[DFT-r2SCAN] Na2ZnGeSe4 [Pc]: bulk modulus = 21 GPa
[GFN1-xTB (tight binding)] ordered Ge0.4Sn0.6 [R3m]: bulk modulus = 63 GPa
[HISS] Mg4STe2Se [Pm]: bulk modulus = 45 GPa
[DFT-r2SCAN] ordered Au5Sn0.5Ge0.5 [P-1]: bulk modulus = 130 GPa
[DFT (LDA)] YAu2 [I4/mmm]: bulk modulus = 128 GPa
[SevenNet-0 (machine-learned potential)] Ag3AuCu2Sn2 [Amm2]: bulk modulus = 85 GPa
[DFT-PBEsol] BiAuOSe [Cmme]: bulk modulus = 87 GPa
[PET-OMat-S (machine-learned potential)] W2IrRh5 [Amm2]: bulk modulus = 303 GPa
[DFT-r2SCAN] TiPdGe [Pnma]: bulk modulus = 165 GPa
[DFT-PBEsol] TaV5Sn6 [Immm]: bulk modulus = 124 GPa
[MACE-MPA-0 (machine-learned potential)] Bi2TaNbO8 [P2]: bulk modulus = 94 GPa
[DFT-r2SCAN] HfGeO4 [Cmmm]: bulk modulus = 242 GPa; vs experiment: HfGeO4 (I41/a): bulk modulus = 242 GPa
[PET-OMat-S (machine-learned potential)] CdCuGe2P4 [I-4]: bulk modulus = 72 GPa
[PET-OMAD-S (machine-learned potential)] zinc-blende GaBi: bulk modulus = 39 GPa
[HISS+SOC] Cu2ZnGeS3Te [Cm]: bulk modulus = 72 GPa
[PET-OMAD-S (machine-learned potential)] Au3AgCu2 [P4/mmm]: bulk modulus = 146 GPa
[Stillinger-Weber (force field)] Cd3HgS2Te2 [P3m1]: bulk modulus = 48 GPa
[PET-OMAD-S (machine-learned potential)] ordered Mg0.5Hg0.5S [I41/amd]: bulk modulus = 72 GPa
[DFT-PBEsol] Ag2HgSnS2Se2 [C2]: bulk modulus = 55 GPa
[DFT-PBEsol] ZnSbAs [P3m1]: bulk modulus = 69 GPa
[rVV10] ZrSb2O6F2 [P-3m1]: bulk modulus = 45 GPa
[SevenNet-l3i5 (machine-learned potential)] Au3Co2NiO6 [C2/m] (remark: not the ground state): bulk modulus = 154 GPa
[DFT-PBEsol] LaCuAl [Imm2]: bulk modulus = 58 GPa
[DFT-PBEsol] Nb5Mo3C4 [Cm]: bulk modulus = 249 GPa
[SevenNet-0 (machine-learned potential)] Hf2Ti2C3 [I4/mmm]: bulk modulus = 200 GPa
[DFT-PBEsol] SrAgLiGe2 [I-4m2]: bulk modulus = 56 GPa
[DFT-r2SCAN] V2In [I4/mmm]: bulk modulus = 145 GPa
[MACE-MPA-0 (machine-learned potential)] CaCdHf2O6 [Imm2]: bulk modulus = 169 GPa
[MACE-MPA-0 (machine-learned potential)] AgCu5Sn2 [Amm2]: bulk modulus = 95 GPa
[SevenNet-l3i5 (machine-learned potential)] Au3Ag3Sn2 [P-6m2]: bulk modulus = 85 GPa
[PET-OMat-S (machine-learned potential)] Y2CoGe3 [Cm]: bulk modulus = 85 GPa
[DFT-PBEsol] YFe2Ga2C [P4/mmm]: bulk modulus = 170 GPa